DFT results

[rev-vdW-DF2] tetragonal ordered Sr₀.₅Ca₀.₅Mg₄Ge₃ in #139: electronic DOS in a window of about ±0.4 eV centered on the Fermi energy = 0.178 states/eV per atom
[r2SCAN meta-GGA] TaSnSe2 in P63/mmc (remark: doubtful): electronic DOS in a window of about ±0.4 eV centered on the Fermi energy = 0.386 states/eV per atom
[HSE06 hybrid DFT] orthorhombic BaSi₆ in #63, neutral missing silicon atom (VSi) (site 2 of 3), supercell of 28 atoms: electronic DOS in a window of about ±0.4 eV centered on the Fermi energy = 0.197 states/eV per atom
[DFT (PBEsol)] cubic CrMn₂Ga in #225 (remark: doubtful): electronic DOS in a window of about ±0.4 eV centered on the Fermi energy = 0.931 states/eV per atom, electron spin polarization in an energy window around EF = -56.21 %, largest single-site spin moment (m_max) = 0.934 μB
[HSE06 hybrid DFT] cubic Ti₃ZnN in #221, neutral boron interstitial defect (Bᵢ), supercell of 35 atoms: electronic DOS in a window of about ±0.4 eV centered on the Fermi energy = 0.444 states/eV per atom
[BEEF-vdW] trigonal TiMo₃Se₂Te₆ in #156, chlorine at the tellurium position (ClTe) (site 1 of 6), 1/18 substitution: electronic DOS in a window of about ±0.4 eV centered on the Fermi energy = 0.486 states/eV per atom
[HSE06 hybrid DFT] TaCuGaAl in Pmmm, neutral Cu-on-Ta antisite, 32-atom cell: electronic DOS in a window of about ±0.4 eV centered on the Fermi energy = 0.207 states/eV per atom
[r²SCAN+D3(BJ)+SOC] trigonal NbSnS₂Se₂ in #164, neutral antisite sulfur on the selenium sublattice (SSe), supercell of 24 atoms: electronic DOS in a window of about ±0.4 eV centered on the Fermi energy = 0.303 states/eV per atom
[DFT (PBEsol)] trigonal Fe₃Co₂Ni₅ in #156, zinc at the cobalt position (ZnCo) (next to 6 Co and 6 Ni), with 12.5% zinc: electronic DOS in a window of about ±0.4 eV centered on the Fermi energy = 1.303 states/eV per atom, electron spin polarization in an energy window around EF = -31.99 %, total spin magnetic moment of the cell = 50.87 μB, largest single-site spin moment (m_max) = 2.378 μB
[optB88-vdW] hexagonal ordered ZrPtGa₀.₅Al₀.₅ in #187, neutral antisite gallium on the zirconium sublattice (GaZr), supercell of 36 atoms (remark: doubtful: the cells may differ in a second way, such as a distortion that only some of them made, so their differences needn't come from the stated change): electronic DOS in a window of about ±0.4 eV centered on the Fermi energy = 0.621 states/eV per atom
[DFT (PBEsol)] tetragonal ordered Fe₃Ge₀.₅Si₀.₅ in #123, neutral missing iron atom (VFe) (next to 8 Fe, 2 Ge and 2 Si), supercell of 32 atoms: electronic DOS in a window of about ±0.4 eV centered on the Fermi energy = 0.883 states/eV per atom, electron spin polarization in an energy window around EF = -48.70 %, total spin magnetic moment of the cell = 47.14 μB, largest single-site spin moment (m_max) = 2.181 μB
[HSE06 hybrid DFT] hexagonal Mg₃Zr in #194, neutral missing magnesium atom (VMg), supercell of 24 atoms: electronic DOS in a window of about ±0.4 eV centered on the Fermi energy = 0.546 states/eV per atom